Computed values

Calculations on the (110) surface of rutile (TiO2) (t_film = 6.4 Å) with LDA yield a nearest-neighbor distance averaged over all atoms of 1.837 angstrom, a separation of the film's two opposite outermost atomic planes of 5.932 angstrom and a minimum interatomic distance of 1.764 angstrom. With r2SCAN+SOC, we obtain for ordered W0.5Mo0.5N (Pmm2, #25) a density of states N(E) averaged over approximately EF ± 0.2 eV of 0.512 states/eV per atom. Calculations on a Bi-on-Mg substitution (Bi_{Mg}) in wurtzite MgTe (1 out of 18) with GGA-PBE yield a cell spin magnetic moment of 0.998 μ_B and a largest local spin magnetic moment μ_spin of 0.333 μ_B. With r²SCAN, we obtain for the (100) surface of ordered Mg0.8Zn0.2S (C2/m, #12) (t_film = 15.9 Å) an electron affinity of 3.50 eV. Calculations on the (010) surface of TiTaAl4 (Amm2, #38) (t_film = 7.8 Å) with PET-OMat-S (machine-learned potential) yield a surface energy σ of 1.75 J/m^2. Calculations on Al2B2P3N (Pm, #6) with SCAN yield a density of states N(E) averaged over approximately EF ± 0.4 eV of 0.061 states/eV per atom. With EAM (force field), we obtain for the (0001) surface of Au2Ag (P-3m1) (7.0 Å film) a surface energy σ of 1.12 J/m^2. With LDA, we obtain for Ge2SbScSe5 (P3m1) (remark: doubtful: it includes the strain energy of another functional's geometry) an enthalpy of formation of -0.63 eV atom⁻¹.